Computed values

We ran DFT-r2SCAN on monoclinic As$_{3}$W$_{2}$ [C2/m] and found that its D$_{calc}$ is 11.09 g cm⁻³, its ΔE vs. competing phases is 63 meV/atom, its atomisation energy per atom is 4.94 eV/atom and its density of states at the Fermi energy is 0.25 per eV per atom.
We ran DFT-r2SCAN on hexagonal Hf$_{3}$N$_{4}$Y [P6$_{3}$/mmc] and found that its D$_{calc}$ is 11.55 g cm⁻³, its ΔE vs. competing phases is 39 meV/atom, its atomisation energy per atom is 7.20 eV/atom and its density of states at the Fermi energy is 0.28 per eV per atom.